First-principles data

According to r2SCAN meta-GGA, CoVO₄ [Pnc2, No. 30] has a heat of formation of -1.95 eV/atom.
At the DFT (PBE) level, perovskite EuVO₃ shows a heat of formation of -2.77 eV/atom.
At the r2SCAN+rVV10 level, LaFe₂P₂ [I4/mmm, No. 139] shows a heat of formation of -0.93 eV/atom.
According to HSE06 hybrid DFT, YCuMgSe₂S [Cmcm, No. 63] has a heat of formation of -1.45 eV/atom.
At the r2SCAN meta-GGA level, CaPt₂Si₂ [I4/mmm, No. 139] shows a heat of formation of -0.96 eV/atom.
At the DFT (PBE) level, MnRhBe₂ [Fm-3m, No. 225] shows a heat of formation of -0.40 eV/atom.
According to r2SCAN meta-GGA, MoNi₅Be₂ [I4/mmm, No. 139] has a heat of formation of -0.21 eV/atom.
According to DFT (PBE), thallous molybdate [P-3m1, No. 164] has a heat of formation of -1.57 eV/atom.
At the r2SCAN+rVV10 level, Tl₂Lu₃AsSe₄ [R-3m, No. 166] shows a heat of formation of -1.58 eV/atom.
According to r2SCAN+rVV10, SbAs₇ [R3, No. 146] has a heat of formation of 0.05 eV/atom.
According to DFT-LDA, titanium orthosilicate [F-43m, No. 216] has a heat of formation of -3.14 eV/atom.
At the r2SCAN meta-GGA level, β-SrCN2 [R-3m] shows a heat of formation of -0.98 eV/atom. Experiment gives SrCN2 (phase not stated) a formation enthalpy of -72.5 kcal/mol (298 K).
At the DFT (PBE) level, ZrTaSi [I4/mmm, No. 139] shows a heat of formation of -0.72 eV/atom.
According to DFT (PBE), Mg₄PdO₅ [R-3m, No. 166] has a heat of formation of -2.09 eV/atom.
At the r2SCAN+rVV10 level, Ru₂ZrSi [Fm-3m, No. 225] shows a heat of formation of -0.80 eV/atom.
At the HSE06 hybrid DFT level, Li₂CdSiS₄ [I-4, No. 82] shows a heat of formation of -1.09 eV/atom.
At the r2SCAN meta-GGA level, TiMoNi₂B₂ [Pmn2₁, No. 31] shows a heat of formation of -0.60 eV/atom.
At the r2SCAN+rVV10 level, strontium titanium trioxide [R-3, No. 148] shows a heat of formation of -3.38 eV/atom. As measured, SrTiO3 (Pm-3m) has a formation enthalpy of -398.9 kcal/mol.
At the r2SCAN+rVV10 level, NaPbF₃ [R3c, No. 161] shows a heat of formation of -2.72 eV/atom.
At the DFT (PBEsol) level, Lu3AlO6 [R-3] shows a heat of formation of -3.47 eV/atom.
At the r2SCAN meta-GGA level, La7Os4C9 [C2/m] shows a heat of formation of -0.40 eV/atom.
At the r2SCAN meta-GGA level, CuMgO₂ [Pmma, No. 51] shows a heat of formation of -1.83 eV/atom.
According to r2SCAN meta-GGA, NaGeH3 [P213] has a heat of formation of -0.04 eV/atom.
According to DFT (PBE), zirconium(IV) carbide [P6₃/mmc, No. 194] has a heat of formation of -0.31 eV/atom. Measurements on ZrC (B1, Fm-3m) find a formation enthalpy of -181.7 kJ/mol (298 K).
According to r2SCAN+rVV10, SnSi₃S₈ [C2, No. 5] has a heat of formation of -0.67 eV/atom.
According to r2SCAN+rVV10, CsAgCl₂ [Amm2, No. 38] has a heat of formation of -1.46 eV/atom.
According to r2SCAN+U, Sr₂CoO₂Cl₂ [I4/mmm, No. 139] has a heat of formation of -2.50 eV/atom.
At the r2SCAN+rVV10 level, K₃CrS₄ [Fmm2, No. 42] shows a heat of formation of -1.11 eV/atom.
According to DFT (PBE), bismuth sesquioxide [P4₂/nmc, No. 137] has a heat of formation of -1.17 eV/atom. In the lab, Bi2O3 (P21/c) shows a formation enthalpy of -1.2 eV/atom (298 K).
According to r2SCAN meta-GGA, La₆Ru₃I₂ [C2/m, No. 12] has a heat of formation of -0.69 eV/atom.
At the r2SCAN+rVV10 level, magnesium iodate [P2₁, No. 4] shows a heat of formation of -1.04 eV/atom.
At the r2SCAN meta-GGA level, YCo₂Ni₃Si₃ [Cmcm, No. 63] shows a heat of formation of -0.59 eV/atom.